amorphous InGaZnO4 (cooled at 3 K/ps), In atom (neighbours O at 2.07, 2.08, 2.15, 2.19 and 2.30 Å; nearest metal Ga at 3.04 Å; 4.04 Å from the defect) at an O vacancy (charge +1; the missing O was bonded to 1 In, 1 Ga and 1 Zn; nearest metals Ga at 1.9 Å, In at 2.1 Å, Zn at 2.2 Å, Ga at 3.6 Å and Ga at 3.7 Å)
functional: HSE06 on r²SCAN geometries
remark: not checked against measurements; a learned potential made the glass; this method's Ga and In couplings were 30 to 70% too small in two measured radicals; the isotropic part lacks core polarization; this form is never the stable one in HSE06
¹¹⁵In isotropic hyperfine coupling constant: 49.7 MHz
principal ¹¹⁵In hyperfine coupling constant of least magnitude: 49.2 MHz
¹¹⁵In hyperfine coupling tensor principal component (intermediate in magnitude): 49.5 MHz
A_max(¹¹⁵In) (hyperfine principal value of largest magnitude): 50.4 MHz

a regular O atom near the interface of amorphous Al2O3 on amorphous InGaZnO4, 0.6 Å into the amorphous Al2O3 from interface 1, total charge +1, reaction: O-H → H on another O, sought towards the channel's middle
functional: HISS
remark: one path at one site in one model; not checked against measurements
forward reaction barrier: 0.61 eV
activation energy of the reverse reaction: 1.68 eV
reaction energy (negative = exothermic): -1.06 eV

a-Si3N4 with 4.3 NH2/nm² and 4.3 NH/nm², reaction Mo(NMe2)4 → MoC8H24N4* (in which the surface's N-Si bond parts; Mo(NMe2)4 = tetrakis(dimethylamido)molybdenum), 1.16 nm² cell
functional: optB88-vdW//r²SCAN+rVV10
remark: not checked against measurements; a structure isn't fully relaxed; its edge-sharing tetrahedra may be unusually reactive; one patch of a glass that a learned potential made; other bonds change too; the slab has a lower form
final-state energy with products adsorbed, relative to reactants at infinite separation: -1.44 eV

reaction PhEt* → cyclo[C(CHCH3)CHCHCHCHCH]* + H* on Mo(321), PhEt: ethylbenzene
functional: r²SCAN+rVV10//rev-vdW-DF2
remark: not checked against measurements
reaction energy relative to isolated adsorbed species, without coadsorbate interactions: -1.07 eV

W(CO)6 on the (101) face of low-cristobalite SiO2 bearing 4.9 single silanol groups per nm², coverage 0.61 per nm², intact
functional: RPBE-D3//r²SCAN+rVV10
remark: the same calculation in r2SCAN+rVV10 missed its lab check
energy of adsorption, negative when adsorption is favorable: -0.48 eV

gas-phase reaction TaCl4(OSiMe3) → TaCl4 + OSiMe3
functional: a collision-limit estimate on r²SCAN-D4//PBE0-D3(BJ)
remark: not checked against measurements
log10 of the upper limit to the high-pressure-limit rate constant (s⁻¹) at 200 °C: -30.8
log10 of the upper limit to the high-pressure-limit rate constant (s⁻¹) at 300 °C: -22.0
log10 of the upper limit to the high-pressure-limit rate constant (s⁻¹) at 400 °C: -15.8

a-HfO2/1L-MoS2 heterostructure, O atom (bonded to 1 O at 1.44 Å and 1 Hf at 2.02 Å with an angle of 107°; 0.0 Å from the defect's centre; 2.4 Å into the amorphous HfO2 from the interface) at an O dangling bond (backed by one Hf) (charge +1; 2.4 Å into the amorphous HfO2 from the interface) in a stack
functional: HSE06 on HSE06+D3(BJ) geometries
remark: one small model of the interface; atoms move off their sites
q_IAO(O) in the ground state: -0.43 e

hydroxylated monoclinic HfO2(001), with 7.6 bridging OH per nm², reaction O-H* + InMe3 → O-InMe2* + CH4 (first ligand exchange), 1.06 nm² cell
functional: r²SCAN+rVV10
ε_HOMO of the product slab relative to the vacuum level after removal of any volatile product: -6.10 eV
energy of the slab's lowest unoccupied state relative to the vacuum level after reaction and removal of any gas-phase product: -2.23 eV
μ_after − μ_before for the surface in this step (per cell, outward component, without any gaseous product): 0.05 e Å

reaction Ru(cymene)(chd)(g) + 5 H2(g) → Ru(s) + 8 C2H4(g), chd: 1,3-cyclohexadiene, cymene: p-cymene
functional: ωB97M-V with measured sublimation enthalpies
remark: this method missed its lab check
ΔH_rxn(298 K): 2.48 eV

H2O adsorbed on H-terminated Si(110), with one H on each top Si atom, coverage 0.80 per nm², intact
functional: RPA+rSE@PBEsol//r²SCAN+rVV10
remark: not checked against measurements
energy of adsorption, negative when adsorption is favorable: -0.13 eV

Al2O3 (amorphous, 7.2 surface OH per nm²), F atom (bonded to Hf, and to Al of the surface) of intact adsorbed HfF4, coverage 0.90 per nm²
functional: r²SCAN+rVV10
remark: one small patch, and a learned potential made the glass; the surface is metastable, as it has a lower form; a bond of the surface opens
interatomic distance between bonded F and Hf atoms: 2.20 Å
d(F–Al_surf): 1.81 Å
z − z(top heavy atom of the adsorbate-free surface): -0.2 Å

reaction AlCpI* → Al(Cp)* + I* on Al-terminated Al3Ta(110)
functional: harmonic transition-state theory on RPBE//rev-vdW-DF2
log10 k_fwd (s⁻¹) at 200 °C: 10.9
log10 k_fwd (s⁻¹) at 300 °C: 11.2
log10 k_fwd (s⁻¹) at 400 °C: 11.5
log10 of the reverse rate constant in s⁻¹ at 300 °C, per site at unit coverages: 12.2

Pt (Fm-3m, no. 225), migration of the N interstitial, at the highest saddle for diffusion in three dimensions, N next to 4 Pt
functional: r2SCAN meta-GGA
remark: run without spin, though r2SCAN would give the crystal moments
energy ħω of the lower of the two N modes transverse to the diffusion path (frozen lattice): 76 meV
vibrational quantum of N for the higher of two modes orthogonal to the reaction coordinate (rigid host): 94 meV

gas-phase reaction SiH2Me2 + H2O → SiH2Me(OH) + CH4
functional: PBE0-D3(BJ)
remark: not checked against measurements; the barrier from the reactants' complex may be much higher
H_TS − ΣH(separated reactants) at 298 K, one step: 176.0 kJ/mol
entropy change from separated reactants to the transition state of one step (298 K, 1 bar): -141 J/(mol K)

gaseous CH2FO, name: fluoromethoxy radical
functional: ωB97M-V without VV10//ωB97X-D3(BJ)
remark: not checked against measurements
isotropic static electronic polarizability: 3.13 Å3

GaN, N monovacancy complexed with a substitutional Ca impurity at the Ga site, net spin 0 μB at charge +2 and 1 μB at charge +1
functional: DD-r²SCAN + one-dimensional multiphonon theory with HSE06 coupling
remark: from an extrapolated curve; other routes probably dominate; such values missed their lab check badly, and real capture can be far faster
electron capture cross section by direct multiphonon emission at room temperature for the defect in charge state +2: 5.7e-21 cm²

TeO⁻ formation by electron attachment to gas-phase TeOF with loss of a neutral fluorine atom
functional: CCSD(T)//ωB97X-D3(BJ)
remark: not checked against measurements
thermochemical threshold at 0 K: 2.04 eV

an adlayer of SiH3 on Si-terminated HfSi(210) (axes b < c < a), 1.07 nm² cell
functional: optB88-vdW//rev-vdW-DF2
remark: not checked against measurements
average formation energy per adsorbate with respect to SiH4 and H2 gases, 6.5 adsorbates/nm²: -0.60 eV
average formation energy per adsorbate with respect to SiH4 and H2 gases, 8.4 adsorbates/nm²: -0.28 eV

initially unpassivated TiN(100) with fluorine adsorbed to an areal density of 22.4 atoms/nm², reaction F(g) → F(surface), 0.71 nm² cell
functional: RPBE//r²SCAN+rVV10
remark: not checked against measurements; a rebuilt layer, which a real surface needn't reach; the slab may be too thin
mean differential reaction energy over the range from zero to this coverage: -4.51 eV

Cu3Au-type TaIr3
functional: TASK
remark: not checked against measurements
specific Sharvin conductance, (001) plane: 0.561 ×10¹⁵ S/m²
specific Sharvin conductance, (110) plane: 0.533 ×10¹⁵ S/m²
specific Sharvin conductance, (111) plane: 0.545 ×10¹⁵ S/m²
ballistic conductance per area, mean over all planes: 0.546 ×10¹⁵ S/m²

[Ge(C2H4NO2)2(OH)2](aq), octahedral, singlet, ligand bound by 2 amine N and 2 carboxyl O; ligand, in any protonation state: glycinate
functional: ωB97M-V/SMD//B3LYP-D4 with no outer waters
E_HOMO: -10.419 eV
LUMO energy (may be a diffuse state): 0.740 eV
ΔG_solv (implicit solvent): -166.9 kJ/mol
dipole moment: 8.98 D

the reaction CH3OH* → CH3* + OH* on Rh(111) precovered with 1.9 acac per nm², 1.57 nm² cell, acac: acetylacetonate
functional: rev-vdW-DF2
length of the breaking C-O bond in the transition state: 1.97 Å
ν‡ (magnitude of the imaginary frequency, fixed slab): 573 cm-1
Bader charge on the adsorbate in the transition state (net): -0.10 e
ZPE(TS) − ZPE(reactant state): -0.12 eV

amorphous-phase Ga2O3, Ga atom (bonded to 5 O; 2.61 Å from the defect) at interstitial H (charge +1; as a hydroxyl; nearest metals Ga at 2.4 Å, Ga at 2.5 Å, Ga at 2.6 Å, Ga at 2.7 Å and Ga at 3.2 Å)
functional: r2SCAN meta-GGA
remark: such values missed their lab check; a learned potential made the glass
nuclear quadrupole coupling constant C_Q of ⁷¹Ga: 14.6 MHz
quadrupole asymmetry parameter η: 0.41

a Si dangling bond (backed by two O and one Si) with added OH near the interface of SiO2 on Si0.75Ge0.25(110) strained to Si, 1.4 Å into the amorphous SiO2 from interface 1
functional: HISS
remark: one site in one model; the site was built around H, so may be tight; a lower structure may be missing; not checked against measurements
passivation reaction energy (negative if exothermic) exchanging atoms with O2 molecules and H2 molecules (Fermi level at mid-gap of Si0.75Ge0.25): -5.29 eV
passivation reaction energy (negative if exothermic) from H2O, releasing 1/2 H2 (Fermi level at mid-gap of Si0.75Ge0.25): -2.53 eV

near-interface V_Si in the Si(001)/SiO2 system, interface model 3, 4.8 Å into the Si from interface 2, at a site bonded to 4 Si
functional: r2SCAN meta-GGA
remark: one site in one model; a nearby site is lower; a lower state of another sort isn't counted; the defect moves or rebonds away from this site; the same calculation in HSE06 missed its lab check
trap energy E_T − E_V for the 0/-1 transition, referenced to the Si valence band: 0.21 eV

SiH2I2-adsorbed hydroxylated anatase TiO2 (001) surface, 4.7 terminal OH groups/nm², coverage 0.78 per nm², reacted: split into SiH2I (on O) and I (on Ti), 1 I-Si bond opened
functional: ωB97M-V//r²SCAN+rVV10
remark: not checked against measurements; the real surface's reconstruction is left out; other products may be lower
reaction energy for chemisorption from the gas, with reaction at the surface (negative = exothermic): -1.29 eV

AlN(10-10) with NH2 and H coadsorbed one per site on all first-layer Al and N atoms respectively, band of the antisymmetric Si-C stretch of CH3 bonded to Si (mixed with the rock of CH3 bonded to Si; one mode per cell) at the reacting site after the step N-H* + SiMe3(NMe2) → N-SiMe3* + HNMe2, 0.9 nm² cell
functional: rev-vdW-DF2
remark: not checked against measurements; the product may have lower forms
per-cell infrared absorption intensity for light polarized normal to the surface: 0.8 km/mol

clean W(110), reaction [C5H4N]* + HfCp2Me2 → Me* + [C5H4N]Hf(C5H5)2Me* (HfCp2Me2 = bis(cyclopentadienyl)dimethylhafnium) at a full inhibitor layer of pyridine (bound by pyridine → C5H4N* + ½ H2; 4.7 per nm²), less one molecule per cell,, 1.48 nm² cell, gas at 10 Pa
functional: transition-state theory on r²SCAN+rVV10
remark: not checked against measurements; from a constrained structure, not a true saddle; with estimated vibrations
E_a(from adsorbed state, 250 °C) in the Arrhenius rate law: 1.60 eV
log10 of the prefactor of the reaction from the adsorbed state in s⁻¹ at 250 °C: 10.0
log10 of the rate constant from the adsorbed state in s⁻¹ at 250 °C: -5.4
decadic logarithm of the reverse reaction rate constant, k in s⁻¹, at 250 °C: 1.1
log10 of the site-normalised forward rate (s⁻¹) at 250 °C, reverse step neglected: -8.1

polar orthorhombic ZrO2 (space group 29) with a cation-site Ge fraction of 6.25%, clamped to the polar phase's (001) plane at 0% biaxial strain, in its own lowest orientation, one quasi-random Zr30Ge2O64 cell
functional: DFT-LDA
remark: not checked against measurements
computed band gap (counting any defect levels): 3.68 eV

gas-phase electron-impact dissociative ionization TiCl3 + e⁻ → Cl⁺ + TiCl2 + 2e⁻
functional: CCSD(T)//ωB97X-D3(BJ)
remark: not checked against measurements
thermochemical threshold at 0 K: 17.46 eV